DFT results

Compound; Space group; System; Theory; Remark; Result; experimental value
hexagonal InGaO3; -; +1.6% isotropic strain within the (11-20) plane; PBEsol; -; calculated direct band gap 1.599 eV; unstrained InGaO3 (β-Ga2O3 type, C2/m): band gap = 3.3 eV (approximate)
TaNbB4; Pmmm; m/n superlattice, m = 1, n = 1; PET-MAD-S 1.6 (machine-learned potential); -; "Hill shear modulus 178.9 GPa; E_Hill 421.9 GPa; ν (Hill average) 0.179; isotropic aggregate V_P 6.928 km/s; isotropic aggregate V_S 4.332 km/s; Debye temperature from elastic constants 677.9 K"; -
LiCuGa2Se4; I-42m; -; HSE06; -; mean atomic volume 22.5 Å³/atom; -
Cd4SSeTe2; P-42m; -; PBEsol+D3; -; mean atomic volume 29.4 Å³/atom; -
AgBC4N4; P-43m; -1% axial strain in the [001] direction; HISS; -; calculated direct band gap 6.806 eV; -
CoNiCu4; P4/mmm; -; PBEsol+DMFT; -; "largest paramagnetic-state d-shell local moment at long times 1.169 μ_B; largest instantaneous d-shell magnetic moment 1.682 μ_B; mass enhancement factor 2.994"; -
AgAl3As2Te2; P-4m2; -0.8% isotropic strain within the (100) plane; r2SCAN; doubtful; static dielectric constant 9.8; -
AlAsS3Se; P1; -; r2SCAN; without LO-TO splitting; highest optical phonon frequency at Γ 448 cm^-1; -